Computed values

* outward diffusion of F at the Si-terminated TaSi2(10-12) surface, the most weakly bound atom of an adsorbed layer of 4.9 F atoms/nm² (5 per cell), with the others left on the surface, from its most stable site up to 2.15 Å deep to that on the surface: BEEF-vdW + harmonic transition-state theory on rescaled rev-vdW-DF2 geometries and vibrations (remark: not checked against measurements; a host atom moved far off its site) log₁₀[k(200 °C)/s⁻¹] 9.5, log₁₀[k(300 °C)/s⁻¹] 10.1, log₁₀[k(400 °C)/s⁻¹] 10.5
* (NH2 + H)/Si(100)-(2×1) (one pair per dimer, all NH2 on one side of the row), surface Si atom (bonded to N and Si, and to 2 O of the adsorbate; 0.9 Å below the adsorbate-free surface's top heavy atom) beside reacted RuO4 (split into ORu (on Si) and 3 × O (on Si)), adsorption density 0.85 nm⁻²: r2SCAN on r2SCAN+rVV10 geometries (remark: other products may be lower) ground-state q_Bader(Si) 2.32 e, net Bader charge of the core-ionized silicon atom, core-hole charge included 2.06 e
* (101) surface of α-cristobalite SiO2 with 4.9 Q³ silanols/nm², band of the O-H stretch of OH bonded to Zr (the 2nd highest in wavenumber of 3 such; one mode per cell) at the reacting site before the step Zr-O-H* + Hf(NMe2)4 → Zr-O-Hf(NMe2)3* + HNMe2 (earlier: ZrCl4 binds at O-H and loses Cl as HCl, then H2O replaces the grafted group's Cl with OH, releasing HCl (three times)), in-plane cell area of 1.6 nm²: rev-vdW-DF2 bond length averaged over the stretching bonds 0.970 Å
* sapphire (Al2O3), complex formed by C incorporated on the O sublattice and Mg incorporated on the Al sublattice (C_O–Mg_Al), charge 0, spin 1/2, about C1 symmetry, nucleus: Al with 5 O at 1.79 to 2.06 Å and 1 C at 2.00 Å, 2.0 Å from the atom with the most spin: r2SCAN on HSE06 geometries (remark: the isotropic part lacks core polarization) ²⁷Al Fermi contact coupling A_iso 12.4 MHz, ²⁷Al anisotropic hyperfine constant b (A∥ = a + 2b) 5.24 MHz
* CH3 adsorbed on Al-terminated γ-TiAl(110) precovered with 7.3 I per nm², in-plane cell area 1.37 nm²: optB88-vdW//rev-vdW-DF2 (remark: the same calculation in rev-vdW-DF2 missed its lab check on clean surfaces; the surface itself rearranges; the layer rearranges into a lower form than its reference; the layer has a lower arrangement that the search missed; the search may have missed a lower arrangement of the layer; may include a further rebuilding of the surface) adsorption energy (negative values indicate binding) -1.29 eV
* amorphous InGaZnO4 with a surface OH density of 6.9 nm⁻², band of the rock of CH3 bonded to N (mixed with the umbrella of CH3 bonded to Si; the highest in wavenumber of 4 such; one mode per cell) at the reacting site before the step O-H* + O-SiMe2(NMe2)* → (O)2SiMe2* + HNMe2 (earlier: SiMe2(NMe2)2 binds at O-H and loses NMe2 as HNMe2), in-plane cell area of 1.2 nm²: r2SCAN+rVV10 (remark: such values missed their lab check in r2SCAN+rVV10; one small patch, and a learned potential made the glass) harmonic frequency 1274 cm^-1
* AsGa (F-43m), As vacancy sitting at the Ga core of a Lomer edge dislocation, Burgers vector 1/2⟨110⟩, line along ⟨110⟩, glide plane (001), core structure: 5/7 ring, one defect per 16.0 Å of line: DFT (r2SCAN) (remark: this method missed its lab check in Si; may be much too strong, as the cell's other dislocations add to the shear; the clean dislocation would itself be charged; includes the potential of a charged line, which depends on the cell; the crystal between the cell's cores is strongly sheared) E_b to the dislocation (q = +1, E_b > 0 attractive) 2.25 eV
* reaction (EtCp)* → cyclo[C(CH2CH2)CHCHCHCH]* + H* on Al/Ru-terminated RuAl(110): rev-vdW-DF2 length of the breaking C-H bond in the transition state 1.55 Å, abs(ν_imag) at the TS, rigid slab 962 cm^-1, net Bader charge of the adsorbate at the transition state -0.94 e, change in forward activation energy on including zero-point energy -0.14 eV
* bare β-Mo2N(001), ordered monolayer of the carboxylic acid C19H38O2 (R-COOH → RCOO* + ½ H2, R = octadecyl), 5.54 molecules per nm², 1 per cell: rev-vdW-DF2 (remark: this kind of calculation missed its lab check; r2SCAN+rVV10's magnetism here may be an artefact; such tilts were far too large) polar angle of the tail axis measured from the substrate normal 22 deg
* ordered Hf0.5Zr0.5O2 (Pc), complex formed by La incorporated on the Zr sublattice and W incorporated on the Hf sublattice (La_Zr–W_Hf), polar orthorhombic phase, Hf and Zr in alternate (001) planes, charge -3, spin 1, about C1 symmetry, nucleus: O with 1 Hf at 2.02 Å, 1 W at 2.10 Å and 1 La at 2.40 Å, 2.1 Å from the atom with the most spin: r2SCAN on HSE06 geometries (remark: the sign means little, as η is near 1) quadrupolar coupling constant χ of oxygen-17 -2.19 MHz
* InF3(s) (R-3c), etch reaction InF3(s) + 3 iPrOH(g) → In(OiPr)3(g) + 3 HF(g): RPBE//r2SCAN+rVV10 (remark: only r2SCAN+rVV10 has a lab check's verdict) net reaction energy per atom removed 3.13 eV
* reaction AlH3(N(CH3)3)* → AlH2(N(CH3)3)* + H* on Ru(0001) precovered with 3.1 Me-amd per nm², 1.59 nm² cell, Me-amd: N,N'-dimethylacetamidinate: RPBE//rev-vdW-DF2 TS energy vs. gas-phase reactant 0.51 eV
* gaseous SeH(NH2), name: amidohydridoselenium: binary-encounter-Bethe (BEB) theory on G0W0 levels//ωB97X-D3(BJ) (remark: not checked against measurements) electron energy at the ionization cross section maximum 64 eV
* MoS2 monolayer, one impact of a neutral 50 eV Ar atom, polar angle of incidence 55°, impact parameters of 1.18 Å and 1.53 Å with respect to two first-layer S atoms, surface temperature 0 K, depth counted downward from the top host atom: r2SCAN molecular dynamics (remark: one trajectory, not a mean) E_k(slab) after 0.8 fs 0.00 eV, E_k(slab) after 5 fs 0.00 eV, E_k(slab) after 9.2 fs 0.00 eV, E_k(slab) after 13.4 fs 0.00 eV, E_k(slab) after 17.6 fs 0.02 eV, E_k(slab) after 21.9 fs 0.25 eV
* amorphous Ga-Zn oxide (Ga:Zn = 2:1), Zn atom (bonded to 4 O; 3.32 Å from the defect) at an O vacancy with one H 3.4 Å away (charge +1; as H on metal; the missing O was bonded to 2 Ga and 1 Zn; the metals nearest to the vacant site are Ga at 1.7 Å, Ga at 2.0 Å, Zn at 2.1 Å, Ga at 3.3 Å and Zn at 3.4 Å): LAK on r2SCAN geometries (remark: such values missed their lab check; a learned potential made the glass) ⁶⁷Zn C_Q -16.9 MHz
* luzonite Ga0.75Al0.25As, Co in an interstitial position (Co_i), chemically ordered alloy: DD-RSH-CAM (remark: a lower state may be missing; less sure for a partly filled d or f shell; this method missed its lab check) (2+/+) defect level above the top of the valence band 0.35 eV, (2+/+) defect level below the bottom of the conduction band 1.54 eV
* clean InP(110), recoil ejection of In from the surface, outward normal impulse on the indium atom, bound to the surface via 3 phosphorus neighbors and recessed 0.64 Å from the highest atom, recoil energy 6.812 eV, one trajectory in a 1.47 nm² cell at 0 K: r2SCAN molecular dynamics ΔPE at 139.29 fs 4.20 eV, ΔPE at 168.51 fs 4.56 eV, ΔPE at 197.73 fs 5.07 eV, ΔPE at 235.29 fs 5.23 eV
* Ir(C2H4)2(acac) adsorbed on Ir(211) precovered with 7.7 CO per nm², 1.82 nm² cell, acac: acetylacetonate: rev-vdW-DF2 shortest bond between an Ir atom of the adsorbate and an Ir atom of the surface 2.63 Å, closest C(ads)–Ir(surf) contact 2.25 Å, longest iridium-carbon bond length in the adsorbate 2.19 Å, r_max(C–C), adsorbate-internal bonds 1.50 Å, longest iridium-oxygen bond length in the adsorbate 2.14 Å, longest carbon-oxygen bond length in the adsorbate 1.26 Å
* amorphous indium gallium oxide with an atomic In:Ga ratio of 1:2, O atom (neighbours Ga at 1.85 Å (which has 5 O), Ga at 1.98 Å (5 O), In at 2.23 Å (6 O)), defect-free, melt-quenched sample 7, broadened by 1 eV, energy scale aligned to the experimental peak of ZnO: r2SCAN with a full core hole (remark: such values missed their lab check; a learned potential made the glass) energy position of peak 5 of 5 in the O K-edge X-ray absorption near-edge structure 546.6 eV
* AlP (F-43m), under uniaxial tension along [110], all other stress components relaxed: DFT (r2SCAN) true stress at 1% elongation 1.34 GPa, true stress at 2.5% elongation 3.27 GPa, true stress at 5% elongation 6.21 GPa, true stress at 7.5% elongation 8.83 GPa, true stress at 10% elongation 11.1 GPa, true stress at 12.5% elongation 13.1 GPa
* formation of the ZrCl3⁻ product ion from gas-phase ZrCl3(NiPr2)⁻ by NiPr2 loss: ωB97M-V//ωB97X-D3(BJ) (remark: not checked against measurements; a ground state's spin is unsure) dissociation energy (T = 0 K) 3.60 eV
* a CuInP2S6-type monolayer of CuInP2Se6, at +4% biaxial strain, relaxed from a polar start, dipole pointing up: HSE06 on r2SCAN+rVV10 geometries (remark: not checked against measurements) calculated E_g 1.62 eV
* reaction of H3O⁺(aq) with the SiO2 model cluster SiF3-OSiH3 that hydrolyzes the Si–O bond, no explicit water beyond the model, etchant concentration 1 mol·L⁻¹, associative mechanism: ωB97M-V/SMD//B3LYP-D4 (remark: this method missed its lab check; with so few waters the barrier may be far off) largest free energy barrier at 25 °C measured from the reactants or any preceding minimum 109.9 kJ/mol, log10 k (Eyring, per bond, k in s⁻¹, 25 °C, 1 M etchant) -6.5, common logarithm of the per-bond second-order rate constant k_2 in L mol⁻¹ s⁻¹ (Eyring theory, 25 °C, infinite dilution) -6.5
* wurtzite GaN (P63mc), complex formed by Zn incorporated on the Ga sublattice and Zn incorporated on the Ga sublattice (Zn_Ga–Zn_Ga), charge 0, spin 1, about Cs symmetry, nucleus: Ga with 4 N at 1.93 to 1.95 Å, 1.93 Å from the atom with the most spin: PBEsol on HSE06 geometries (remark: probably depends on the cell's size; the isotropic part lacks core polarization) A_iso(⁶⁹Ga) -34.6 MHz, b(⁶⁹Ga) (axial hf term, A∥ = a + 2b) -0.33 MHz